| Crystal | Space group | Case | Functional | Remark | Result | expt. |
|---|---|---|---|---|---|---|
| Sc₂PdAu | P4/mmm | - | PBEsol | - | E_f -0.85 eV/atom | - |
| Pd₁₀CdIn | C2/m | - | LDA | doubtful: it includes the strain energy of another functional's geometry | enthalpy of mixing ΔH_mix from the Cmmm end members Pd₅In and Pd₅Cd -2.220 meV/atom | - |
| InBi₂Te | P1̄ | - | PET-OMat-S (machine-learned potential) | - | E_f -0.10 eV/atom | - |
| PtGe₂ | Fm3̄m | - | r²SCAN | without LO-TO splitting | highest-frequency Γ mode without LO–TO splitting 168 cm^-1 | - |
| YLiS₂ | P2/m | - | PBEsol | - | electron band mass 0.67 m₀ | - |
| Nb₃B₄ | Immm | -2.4% equibiaxial strain in (100) | mBEEF | - | calculated Eg 0.00 eV | unstrained Nb3B4 (Immm): band gap 0 eV (metallic, no gap) |
| ZnInGaS₄ | I4̄ | lattice parameters set to ZnInGaSe₄ values | r²SCAN+D4 | - | static dielectric constant 9.5 | - |
| BaMg2Cu2 | I4/mmm | - | r²SCAN | - | wavenumber of the lowest-lying optical phonon at the Brillouin zone centre (negative if imaginary) 94.43 cm^-1 | - |
| ScZr₂MgN | P4/mmm | +2.4% equibiaxial strain in (001) | r²SCAN | - | density of states within about 0.2 eV of the Fermi energy 0.483 states/eV per atom; total energy per atom referenced to zero strain 17.38 meV/atom; average in-plane normal stress (+ tensile, − compressive) 5.967 GPa | - |
| SrCa₃Pt₆Zn₂ | R3m | - | PBEsol | - | volume per atom 18.3 Å³/atom | - |
| Al₃InS₄Se₂ | Cm | - | PBEsol | - | average high-frequency dielectric constant 5.117; orientationally averaged refractive index in the long-wavelength limit 2.262 | - |
| ZnAl₂SeTe₃ | P1 | - | r²SCAN+SOC | - | directionally averaged hole effective mass (harmonic mean) 0.344 m₀ | - |
| Mo₂Ru₃Ni | P3m1 | - | PET-OMat-S (machine-learned potential) | - | elastic stiffness coefficient c44 106.8 GPa; Poisson's ratio from the Hill-averaged bulk and shear moduli 0.324; longitudinal sound velocity vl (polycrystalline) 5.913 km s⁻¹; S-wave velocity of the polycrystalline material 3.017 km s⁻¹; Debye temperature from elastic constants 417.4 K | - |
| LaCu₄In | F4̄3m | +2% biaxial strain parallel to (001), zero out-of-plane strain | PET-OMat-S (machine-learned potential) | - | total energy per atom referenced to zero strain 7.486 meV/atom; average in-plane normal stress (+ tensile, − compressive) 3.340 GPa | - |
| GaB₂N₂P | I4̄m2 | - | r²SCAN | - | a-axis length 2.990 angstrom; c lattice constant 12.94 angstrom; crystallographic density Dx 4.315 g/cm³; average distance from each atom to its closest neighbor 1.782 angstrom; shortest center-to-vertex distance in the N coordination polyhedron 1.716 angstrom; distance from N to its farthest first-shell neighbor 1.923 angstrom | - |
| Ga₂AlPSb₂ | P3m1 | - | LDA | - | density of states within about 0.2 eV of the Fermi energy 0.044 states/eV per atom | - |
| Na₂ThCl₆ | P3̄1m | - | rVV10 | - | directionally averaged hole effective mass (harmonic mean) 1.454 m₀; polycrystalline shear modulus in the Voigt-Reuss-Hill approximation 6.61 GPa; VRH Young's modulus 17.14 GPa; elastic stiffness coefficient c11 30.99 GPa; elastic stiffness coefficient c12 11.22 GPa; elastic stiffness coefficient c13 6.76 GPa | - |
| CuCdInS3 | Cm | - | r²SCAN | - | E_f -0.70 eV/atom | - |
| CdHgMn₂Te₄ | P3m1 | - | PBEsol | not the ground state | E_f -0.05 eV/atom | - |
| Sr₂Mg₃O₅ | Immm | +1.6% [001] uniaxial strain, lateral dimensions fixed | r²SCAN | without LO-TO splitting | highest-frequency Γ mode without LO–TO splitting 573 cm^-1 | - |
| TaMo4W | Amm2 | - | EAM (force field) | - | polycrystalline shear modulus in the Voigt-Reuss-Hill approximation 116.7 GPa; VRH Young's modulus 305.4 GPa; maximum phonon frequency at Γ (simulation cell) 253.4 cm^-1; enthalpy of mixing ΔH_mix from the Cmmm end members Ta₅W and Mo₅W -39.43 meV/atom; Poisson's ratio from the Hill-averaged bulk and shear moduli 0.309; longitudinal sound velocity vl (polycrystalline) 5.717 km s⁻¹ | - |
| Ru₂Pt₃Ag | P4/mmm | lattice parameters set to Ru₂Ni₃Ag values | MS2 | - | density of states within about 0.2 eV of the Fermi energy 0.971 states/eV per atom | - |
| ZrPt₃S₃Se₅ | Pm | - | HSE06+D3(BJ) | - | volume per atom 20.2 Å³/atom | - |
| Ca₂Co₄B₄ON | Cmmm | [100] axis strained uniaxially by +2.4% | CHGNet 0.3.0 (machine-learned potential) | - | total energy per atom referenced to zero strain 2.363 meV/atom; uniaxial tensile stress (negative in compression) 3.004 GPa | - |